SnW$_3$Se$_4$Te$_4$ in Pmm2, no. 25, on the lattice of W3VSe4Te4 by rev-vdW-DF2 → density of states within about 0.4 eV of the Fermi level 0.381 states/eV per atom
NbHfSi$_2$O$_7$ in C2, no. 5 by AM05 → density of states within about 0.4 eV of the Fermi level 0.316 states/eV per atom
TiZrGe in P4/nmm, no. 129 by HISS → density of states within about 0.4 eV of the Fermi level 0.564 states/eV per atom
WZnAl2 in Fmmm by LDA → density of states within about 0.4 eV of the Fermi level 0.109 states/eV per atom
PdCu$_2$Ti in P4/mmm, no. 123 by MS1 → density of states within about 0.4 eV of the Fermi level 0.805 states/eV per atom, spin polarisation near the Fermi level 31.13 %, largest spin moment on one atom 0.926 μB
PbSnGeCSi$_8$ in P1, no. 1 by AM05 → density of states within about 0.4 eV of the Fermi level 0.132 states/eV per atom
MoPt$_3$Se$_2$Te$_6$ in P3m1, no. 156 by LDA → density of states within about 0.4 eV of the Fermi level 0.475 states/eV per atom
AgAu$_3$ in Cmmm, no. 65 by PBEsol+D3(BJ) → density of states within about 0.4 eV of the Fermi level 0.301 states/eV per atom
SrLa3Al8 in P3m1 by PBEsol → density of states within about 0.4 eV of the Fermi level 0.605 states/eV per atom, shear modulus (Hill average) 38.52 GPa, Young's modulus (Hill average) 96.60 GPa, elastic constant C11 128.5 GPa, elastic constant C12 32.39 GPa, elastic constant C13 45.03 GPa
ordered TiS$_{0.5}$Se$_{0.5}$Te in P3m1, no. 156 by LDA+SOC → density of states within about 0.4 eV of the Fermi level 0.556 states/eV per atom
Heusler AlPd$_2$Hf by HSE06 → density of states within about 0.4 eV of the Fermi level 0.424 states/eV per atom
ZnPdBaSi in R3m, no. 160 by LDA → density of states within about 0.4 eV of the Fermi level 0.564 states/eV per atom
Sc3In2Ga in P4/mmm by r2SCAN → density of states within about 0.4 eV of the Fermi level 0.769 states/eV per atom
Sn$_2$Ge$_3$Se$_6$ in C2, no. 5 by r2SCAN+rVV10 → density of states within about 0.4 eV of the Fermi level 0.303 states/eV per atom
β-Nb$_2$C by HSE06 → density of states within about 0.4 eV of the Fermi level 0.345 states/eV per atom, highest zone-centre vibration of the computed cell 667.2 cm⁻¹
Au$_5$Pd$_3$Pt$_4$ in Cm, no. 8 by r2SCAN → density of states within about 0.4 eV of the Fermi level 0.820 states/eV per atom, highest zone-centre vibration of the computed cell 193.4 cm⁻¹
NbWS$_2$TeSe in Pm, no. 6 by r2SCAN+rVV10 → density of states within about 0.4 eV of the Fermi level 0.377 states/eV per atom, highest zone-centre vibration of the computed cell 398.7 cm⁻¹
Pd4Al3In5 in P-43m by TPSS → density of states within about 0.4 eV of the Fermi level 0.396 states/eV per atom
PtZn2Au in P4/mmm by OFR2 → density of states within about 0.4 eV of the Fermi level 0.293 states/eV per atom
AlFeMn$_2$ in P4/mmm, no. 123 by PBEsol+SOC → density of states within about 0.4 eV of the Fermi level 0.930 states/eV per atom, largest spin moment on one atom 1.821 μB, largest orbital moment on one atom, in size 0.037 μB
orthorhombic BaPdSiGe2 in Fmm2, No. 42 by HSE06 → density of states within about 0.4 eV of the Fermi level 0.311 states/eV per atom
ScCuRhSi2 in F222 by HSE06 → density of states within about 0.4 eV of the Fermi level 0.439 states/eV per atom, highest zone-centre vibration of the computed cell 489.4 cm⁻¹, energy of mixing from ScRh2Si2 and ScCu2Si2 in the I4/mmm structure 64.14 meV/atom
Ti$_2$MgO$_4$ in Fd$\bar{3}$m, no. 227, +1% uniaxial strain along [001] by r2SCAN-L → density of states within about 0.4 eV of the Fermi level 0.625 states/eV per atom, energy relative to the unstrained cell 0.418 meV/atom, uniaxial stress, positive in tension 1.473 GPa
ordered BaRh$_2$GeAs$_{0.5}$P$_{0.5}$ in Amm2, no. 38 by SOGGA → density of states within about 0.4 eV of the Fermi level 0.465 states/eV per atom, energy of mixing from BaRh2GeP and BaRh2GeAs in the I4mm structure 2.074 meV/atom